Calculated properties

We ran r2SCAN+rVV10 on Al0.67Sc0.33N (wurtzite), In content 8.33% of cation sites (zero pressure, one Al28Sc16In4N48 SQS, single-domain state) (remark: this method missed its lab check) and found that its d33 piezoelectric coefficient is 20.7 pm/V, its d31 piezoelectric coefficient is -7.7 pm/V, its d15 piezoelectric coefficient is -2.9 pm/V and its piezoelectric strain coefficient d33,f of a laterally clamped film, along c is 11.15 pm/V.

We ran PW6B95-D3(BJ)//ωB97X-D3(BJ) on the gas-phase ligand exchange Ir(Me-amd)(CO)2 + BH3 → IrH(CO)2 + BH2N(C(CH3)(NCH3))(CH3) (Me-amd: N,N'-dimethylacetamidinate) (remark: not checked against measurements) and found that its enthalpy of the singlet transition state for step 1 of 2 relative to the separated reactants at 298 K is -99.9 kJ mol⁻¹.

When the reaction [C2H3O2]* + Mo(NMe2)4 → NMe2* + [C2H3O2]Mo(NMe2)3 (Mo(NMe2)4 = tetrakis(dimethylamido)molybdenum) at a full inhibitor layer of acetic acid (bound by AcOH + OH* → C2H3O2* + H2O; 3.4 per nm²), less one molecule per cell, on amorphous SiO2 with 4.1 OH per nm² (1.45 nm² cell) is calculated with r2SCAN+rVV10 (remark: not checked against measurements; one patch of a glass that a learned potential made; the slab has a lower form), the E(adsorbed products) − E(separated reactants) is -0.81 eV and the reaction energy including product desorption, relative to the separated reactants is -0.12 eV.

When the reaction SiH3CH3(g) → SiH2CH3* + H* (dissociative adsorption) at the two atoms of one dimer (bare Si and bare Si) on clean Si(001)-(2×1) under +1.5% biaxial strain (A = 2.44 nm² per surface cell) is calculated with r2SCAN+rVV10, the Si-Si internuclear distance across the new bond in the optimized product structure is 2.34 Å and the H-Si bond length of the newly formed bond in the product is 1.49 Å.

When the dissociative (e,2e) reaction of gas-phase GaH2(PH3) leading to neutral GaH(PH3) and the H⁺ ion is calculated with r2SCAN-D4//ωB97X-D3(BJ) (remark: not checked against measurements), the thermodynamic threshold (T = 0 K) is 15.72 eV.

We ran HSE on a Si dangling bond (backed by three N) with P in place of the Si near the interface of Si3N4 on the polar faces of GaN (Si3N4/GaN interface #2 (N-polar, (000-1)), 1.0 Å on the amorphous Si3N4 side) (remark: one site in one model; this method missed its lab check) and found that its P-31 Fermi-contact coupling constant of the atom with the highest spin density, charge state +1 is 1942.7 MHz.

We ran HSE06 on r2SCAN geometries on a Zn atom (neighbours O at 1.91, 1.93, 2.07 and 2.08 Å; nearest metal Ga at 2.81 Å; 3.98 Å from the defect) at interstitial H (charge 0; as H on metal; nearest metals Zn at 1.7 Å, In at 2.4 Å, Zn at 2.7 Å, Zn at 3.0 Å and Zn at 3.8 Å) in amorphous InGaZnO4 with a low mass density of 5.53 g cm⁻³ (remark: a learned potential made the glass; the structure isn't a minimum in HSE06; this form is never the stable one in HSE06) and found that its site-projected s spin magnetisation (PAW sphere) is 0.002 electrons, its atomic p spin population (PAW sphere) is 0.003 electrons and its atomic d spin population ρ_d within the PAW radius is 0.003 electrons.

When the reaction Rh(hfac)(CO)2(g) + 4 O3(g) + 1/2 H2(g) → Rh(s) + CF3CHO(g) + CF2O(g) + 2 CO2(g) + 2 CO(g) + 4 O2(g) + HF(g) (hfac: hexafluoroacetylacetonate) is calculated with CCSD(T) with measured sublimation enthalpies, the Δ_rH(298 K) is -14.20 eV.

When the gas-phase reaction BH2Ph → BH + C6H6 is calculated with transition-state theory on r2SCAN-D4//PBE0-D3(BJ) (remark: not checked against measurements; the saddle lies below the separated products; the program warned about an electronic state), the log10 of the high-pressure-limit rate constant in s⁻¹ at 200 °C is -29.6, the log10 of the high-pressure-limit rate constant in s⁻¹ at 300 °C is -21.9 and the log10 of the high-pressure-limit rate constant in s⁻¹ at 400 °C is -16.5.

When Cl-doped amorphous In-Ga-O (one Cl_O, In:Ga = 3:1) (O site with Ga–O = 1.97 Å and In–O = 2.12, 2.19, 2.32 Å before defect formation) is calculated with r²SCAN (remark: a learned potential made the glass; not checked against measurements; one site in one model), the reaction energy for filling the oxygen vacancy with ½Cl2 (charge state +2 → +1, Fermi level at the CBM, negative if favorable) is -0.59 eV.

We ran CCSD(T)//ωB97X-D3(BJ) on the EI fragmentation HfCl2(NH2) + e⁻ → [NH2]⁺ + HfCl2 + 2e⁻ (gas phase) (remark: not checked against measurements; spin-contaminated) and found that its thermodynamic threshold (T = 0 K) is 15.61 eV.

When the reaction SiClCH3* → SiCH3* + Cl* on Ru/Si-terminated CsCl-type RuSi(110) is calculated with optB88-vdW//rev-vdW-DF2 (remark: the same calculation in rev-vdW-DF2 missed its lab check; the top lies below the separated reactants or products), the energy barrier for the surface reaction from the adsorbed initial state is 0.51 eV.